a-InGaZnO₄, 24 Zn atoms, defect-free, quenched sample 3 by r2SCAN with semicore states (remark: such values missed their lab check; a learned potential made the glass) => mean absolute ⁶⁷Zn quadrupolar coupling constant C_Q over all sites 22.4 MHz, mean zinc-67 quadrupolar coupling magnitude C_Q for the 14 atoms with 4 oxygen nearest neighbours 20.0 MHz, mean zinc-67 quadrupolar coupling magnitude C_Q for the 9 atoms with 5 oxygen nearest neighbours 22.8 MHz